DFT results

low-density amorphous structure of InGaZnO4 at 4.75 grams per cubic centimetre, O atom (neighbours Zn at 1.99 Å (which has 3 O), Zn at 2.05 Å (3 O), In at 2.16 Å (5 O), In at 2.17 Å (5 O); 2.8 Å from the defect) at an O vacancy (charge 0; the missing O was bonded to 1 In and 3 Zn; nearest metals Zn at 1.6 Å, In at 1.6 Å, Zn at 2.3 Å, Zn at 3.0 Å and Zn at 3.1 Å); HSE06 ΔSCF on r²SCAN geometries (remark: not checked against measurements; a learned potential made the glass; includes a lasting rearrangement of the glass); O 1s XPS binding energy shift vs. the mean over O atoms in the defect-free film: 0.13 eV
(101) surface of α-cristobalite SiO2 with a single-silanol density of 4.9 nm⁻², O atom (in C12H29HfO4; bonded to H, C and Hf; donating an H bond to O) of reacted Hf(OiPr)4 (turned into C12H29HfO4 (with H from the slab, on O)), adsorbed at a surface density of 0.61 × 10¹⁴ per cm²; PBEsol ΔSCF on r²SCAN+rVV10 geometries (remark: not checked against measurements; other products may be lower); core-level O 1s binding-energy shift (relative to O bonded to C and Hf in gaseous Hf(OiPr)4): 1.87 eV